Simulation summary

Compound  Space group  Theory  Workfunction [eV]
tetragonal Sc₂AsS (110) surface  P4/nmm, no. 129  r2SCAN  3.3